## slab model of the tetragonal ZrO2 (100) surface (P42/nmc, free-standing, 7 cation layers), indices based on a 3.6 × 3.6 × 5.2 Å unit cell, bare surfaces
HSE06 on r2SCAN+rVV10 geometries results
remark: this method missed its lab check; the k-mesh can miss a band edge
ionisation energy from the bulk band edge (mean of both faces): 6.78 eV